Simulation summary

Task: estimate the r²SCAN+rVV10 result for the reaction O-SiMe3* + Sn(NMe2)4 → O-Sn(NMe2)3* + SiMe3(NMe2) (inhibitor's displacement; following O-H* + SiMe3(NMe2) → O-SiMe3* + HNMe2; the grafted Si is bonded to one O of the surface) on silanol-terminated SiO2(101) in the α-cristobalite structure, α_OH = 4.9 OH/nm² (single silanols only) (1.63 nm² cell).
Answer: Sn-O distance at the transition state (a bond that the reaction forms) 2.97 Å, Si-N distance at the transition state (a bond that the reaction forms) 1.92 Å, Si-O distance at the transition state (a bond that the reaction breaks) 2.27 Å, Sn-N distance at the transition state (a bond that the reaction breaks) 2.19 Å and lower bound on the transition state's imaginary frequency 86 cm-1